DFT results

Hf<sub>3</sub>ZrSe<sub>4</sub>H<sub>8</sub> (#160); HSE; density ρ 8.236 g/cc; average nearest-neighbor distance ⟨d<sub>NN</sub>⟩ 2.165 Å; a 6.956 Å; unit-cell parameter c 13.72 Å; Hf–neighbour distance averaged over the 6 closest atoms 2.086 Å; Zr–neighbour distance averaged over the 6 closest atoms 2.097 Å
rubidium cadmium oxide (Rb<sub>2</sub>CdO<sub>2</sub>) (#60), (001) face, film thickness 9.4 Å; SG4; ionization potential 3.03 eV
Sr<sub>3</sub>P<sub>2</sub> (strontium phosphide) (#164), neutral vacancy on the Sr sublattice (12-fold site), supercell size: 30 atoms; DD-RSH-CAM (remark: doubtful: the moment doesn't fit the electron count, so bands are partly filled on this k-mesh); calculated largest energy gap near the Fermi level 0.836 eV; calculated E<sub>gap</sub> (HOMO-LUMO) 0.000 eV; total spin moment per cell 1.5 μB; largest local magnetic moment (spin contribution) 0.115 μB
α-Sr<sub>2</sub>VO<sub>4</sub> (#139), Mn substituting for vanadium, on 1 of 5 sublattice sites; PBEsol+DMFT; largest long-lived d-shell local moment in the paramagnetic state 2.912 μB; maximum instantaneous local moment of a d shell 3.104 μB